Formula  Case  Method  Remark  (0/2-) thermodynamic transition level below the conduction band edge [eV]  (1-/2-) thermodynamic transition level below the conduction band edge [eV]
an interstitial O2 molecule in amorphous InGaZnO4 (cooled at 270 K/ps)  at a site beside a void where it rests at charge 0 as a triplet O2 molecule, with O bonded to no metal, and O bonded to In at 2.59 Å  r2SCAN meta-GGA  a learned potential made the glass; not checked against measurements, and a related check on crystals missed; one site in one model; in a larger cell the conduction band may take its electrons  0.38  -0.08